We ran LDA on r2SCAN+rVV10 geometries on a freestanding (10-10)-oriented film of wurtzite ZnO (P63mc, 6 cation layers thick) (2×1 cell, bare, 1 Mg_Zn per 34 Å² cell, dopants in the outermost cation layer) (remark: the same calculation in r2SCAN+rVV10 missed its lab check) and found that its segregation energy from the film's middle (negative if favorable) is 0.000 eV per Mg.